## ZnCdSSe (Cm), (001) in-plane biaxial strain of +0.5%
PBEsol results
strain energy per atom: 0.303 meV per atom
average in-plane stress (tensile positive): 0.412 GPa

## CdSnSiO5 (C2/c), [001] axis strained uniaxially by -0.8%
MACE-MPA-0+D3(BJ) (machine-learned potential) results
strain energy per atom: 0.436 meV per atom
applied uniaxial stress (σ > 0 for tension): -1.421 GPa

## BaBiO2I (I4mm), under +4.5% shear between [100] and [001]
r2SCAN-L results
strain energy per atom: 2.116 meV per atom
shear stress: 0.604 GPa

## iridium oxide (P42/mnm), +2% [100] uniaxial strain, lateral dimensions fixed
PET-OMAD-S (machine-learned potential) results
strain energy per atom: 4.133 meV per atom
applied uniaxial stress (σ > 0 for tension): 6.240 GPa

## zinc-blende gallium arsenide, under +6.75% shear between [001] and [110]
r2SCAN+SOC results
strain energy per atom: 19.48 meV per atom
shear stress: 4.058 GPa

## CdSnO3 (P21/m), -2.25% uniaxial strain along [010]
r2SCAN+D3(BJ) results
strain energy per atom: 4.447 meV per atom
applied uniaxial stress (σ > 0 for tension): -4.318 GPa

## B6Sb5P (P31m), under +4.5% shear between [11-20] and [0001]
PET-OMAD-S (machine-learned potential) results
strain energy per atom: 7.037 meV per atom
shear stress: 3.140 GPa

## γ-indium monoselenide (R3m), (0001) in-plane biaxial strain of -1.2%
r2SCAN+D3(BJ) results
strain energy per atom: 2.386 meV per atom
average in-plane stress (tensile positive): -1.073 GPa

## AcF2I (P-3m1), [1-100] axis strained uniaxially by -2.4%
optB86b-vdW results
strain energy per atom: 4.101 meV per atom
applied uniaxial stress (σ > 0 for tension): -2.205 GPa

## NaCuC2 (P4/mmm), [100] axis strained uniaxially by -0.5%
mBEEF results
strain energy per atom: 0.166 meV per atom
applied uniaxial stress (σ > 0 for tension): -0.495 GPa

## Ag2ZnGeTe4 (I-4), under +3.6% shear between [100] and [001]
r²SCAN results
strain energy per atom: 2.875 meV per atom
shear stress: 0.839 GPa

## Mg3ZnTe4 (P-43m), +3% biaxial strain in the (111) plane
WC results
strain energy per atom: 11.72 meV per atom
average in-plane stress (tensile positive): 1.900 GPa

## Ga2TeSe (P-6m2), +2.4% uniaxial strain along [11-20], other dimensions held
rVV10 results
strain energy per atom: 3.604 meV per atom
applied uniaxial stress (σ > 0 for tension): 1.642 GPa

## hafnium monosulfide (I41md), (001) in-plane biaxial strain of -1%
r²SCAN results
strain energy per atom: 3.547 meV per atom
average in-plane stress (tensile positive): -3.379 GPa

## Rb2SeCl4IBr (I4mm), (110) in-plane biaxial strain of +1.2%
PBEsol results
strain energy per atom: 0.564 meV per atom
average in-plane stress (tensile positive): 0.235 GPa

## α-quartz GeO2 (P3121), -1.5% biaxial strain in the (0001) plane
SG4 results
strain energy per atom: 1.753 meV per atom
average in-plane stress (tensile positive): -1.013 GPa

## SnS2 (R-3m), -0.8% biaxial strain in the (0001) plane
rev-vdW-DF2 results
strain energy per atom: 1.269 meV per atom
average in-plane stress (tensile positive): -1.108 GPa

## K3Na6As2P (Immm), (010) in-plane biaxial strain of -3%
PET-OMat-S (machine-learned potential) results
strain energy per atom: 5.471 meV per atom
average in-plane stress (tensile positive): -1.198 GPa

## 3R-molybdenum diselenide, +1.5% [1-100] uniaxial strain, lateral dimensions fixed
GFN1-xTB (tight binding) results
strain energy per atom: 1.749 meV per atom
applied uniaxial stress (σ > 0 for tension): 1.814 GPa

## LiScPb2O6 (R3), [11-20] axis strained uniaxially by +0.8%
r²SCAN results
strain energy per atom: 0.375 meV per atom
applied uniaxial stress (σ > 0 for tension): 1.202 GPa

## TiGeO4 (I-4m2), -1% biaxial strain in the (001) plane
SCAN+rVV10 results
strain energy per atom: 3.721 meV per atom
average in-plane stress (tensile positive): -3.521 GPa

## SrBiAsO6 (P312), (0001) in-plane biaxial strain of +2.4%
BLYP results
strain energy per atom: 11.98 meV per atom
average in-plane stress (tensile positive): 5.216 GPa

## ordered Si0.4375Ge0.5625 (P3m1), +2.4% [0001] uniaxial strain, lateral dimensions fixed
r²SCAN results
strain energy per atom: 7.430 meV per atom
applied uniaxial stress (σ > 0 for tension): 4.507 GPa

## wolframite-type MgWO4 (P2/c), +2% biaxial strain in the (001) plane
SCAN+rVV10 results
strain energy per atom: 6.755 meV per atom
average in-plane stress (tensile positive): 5.081 GPa